Computed values

Within PBEsol, a single Ir adatom at a B-type step on Ir(111) with 50% Mn in the edge row, at every other site (remark: the adatom is metastable, as it's lower once it enters or rearranges the surface; the added element's arrangement is assumed) is found to have a minimum Ir distance at the step's foot of 2.51 angstrom, a Bader atomic charge at the step foot of -0.19 e and a magnitude of the Hirshfeld-partitioned spin moment at the step foot of 0.11 μ_B.